Simulation summary

- amorphous multicomponent oxide with In, Ga and Zn cations in a mole ratio of 5:1:3, O atom (bonded to 3 In; 3.79 Å from the defect) at interstitial H (charge -1; as a hydroxyl; nearest metals Zn at 2.5 Å, Zn at 2.6 Å, Zn at 2.6 Å, In at 2.9 Å and In at 2.9 Å): r2SCAN meta-GGA (remark: not checked against measurements; a learned potential made the glass; metals trap two of the electrons, and in HSE06 such forms are almost never as stable as charge +1; includes a lasting rearrangement of the glass; without the cell's charged background, about 0.2 eV higher per unit of positive charge; with the core hole its sign may differ) O 1s binding energy shift without final-state effects, relative to the O average in the defect-free film -0.28 eV, O 1s BE shift (initial state only, same atom, defective minus pristine) -0.13 eV
- Hf0.5Zr0.5O2:Mg (Pca2₁, 3.12% cation-site substitution, 1.56% of O sites vacant for charge balance), (001) epitaxial film, +1% biaxial strain, alloy modeled by one Zr16Hf15MgO63 SQS: r2SCAN+rVV10 calculated density 7.895 g/cc, effective polar phonon wavenumber 296 cm^-1
- amorphous Si3N4 with 4.3 NH2 and 4.3 NH per nm², reaction [CHO2]* + Ru(EtCp)2 → EtCp* + [CHO2]Ru(EtCp) (Ru(EtCp)2 = bis(ethylcyclopentadienyl)ruthenium) at a full inhibitor layer of HCOOH (bound by HCOOH + NH2* → CHO2* + NH3; 4.3 per nm²), 1.16 nm² cell, gas at 10 Pa: transition-state theory on optB88-vdW//r2SCAN+rVV10 (remark: not checked against measurements; a higher saddle may lie on the way; from a constrained structure, not a true saddle; its edge-sharing tetrahedra may be unusually reactive; one patch of a glass that a learned potential made; the slab has a lower form; with estimated vibrations) log10 k_fwd (k_fwd in s⁻¹, adsorbed reactant) at 250 °C -26.6
- HNMe2 adsorbed on Si(100)-(2×1), with one H on each dimer atom, adsorbed without dissociation, 0.85/nm²: RPBE-D3//r2SCAN+rVV10 (remark: not checked against measurements) electronic adsorption energy ΔE_ads, exothermic negative -0.29 eV
- amorphous In-Ga oxide (In:Ga = 3:1), O atom (bonded to 4 In; 3.82 Å from the defect) at an O vacancy holding two H (charge +2; as one H on metal and a hydroxyl; the missing O was bonded to 1 In and 2 Ga; nearest metals Ga at 1.7 Å, Ga at 2.2 Å, In at 2.4 Å, In at 3.2 Å and Ga at 3.4 Å): HSE06 on r2SCAN geometries (remark: such values missed their lab check; a learned potential made the glass; includes a lasting rearrangement of the glass) ¹⁷O C_Q 1.29 MHz
- SiF3I(ads) on the mixed Mo–Si termination of tetragonal MoSi2(110): detailed balance with unit sticking on optB88-vdW//rev-vdW-DF2 (remark: the same calculation in rev-vdW-DF2 missed its lab check on binding energies) log₁₀ of the desorption rate coefficient in s⁻¹ at 200 °C 7.9, log₁₀ of the desorption rate coefficient in s⁻¹ at 300 °C 9.2, log₁₀ of the desorption rate coefficient in s⁻¹ at 400 °C 10.1
- antipolar Pbca phase of ZrO2 with Lu substituted on 12.5% of the cation sites and 3.12% of the O sites vacant for charge compensation, 0 GPa, Zr28Lu4O62 quasirandom supercell, single configuration: r2SCAN+rVV10 ECN of Lu 6.6, average bond distance of Lu to its bonded neighbors 2.238 angstrom, ECN of Zr 6.6, average bond distance of Zr to its bonded neighbors 2.141 angstrom, ECN of O 3.4, average bond distance of O to its bonded neighbors 2.149 angstrom
- 4H-silicon carbide, Cu substitutional on Si, at the h site of Si, total magnetic moment 1 μ_B for q = -2 and 0 μ_B for q = -3: DD-r2SCAN (remark: such values missed their lab check) vertical PL energy, conduction band electron captured by the defect at q = -2 0.31 eV, vertical optical transition energy for electron ionization at q = -3 0.83 eV, vertical PL energy, valence band hole captured by the defect at q = -3 2.68 eV, vertical hole photoionization energy of the defect in charge state -2 3.19 eV